First-principles data

GW (G0W0@PBEsol) predicts that AlInIr2Ti2Mg2 [No. 115] ((001) biaxial strain, ε = +1%) has a photon energy at which the absorption coefficient reaches 10 μm⁻¹ of 1.695 eV, a power reflection coefficient at 589 nm of 56.73 %, a 589 nm refractive index of 6.176, an extinction coefficient k at 589 nm of 2.365, a 193 nm refractive index of 1.499 and an extinction coefficient k at 193 nm of 2.380.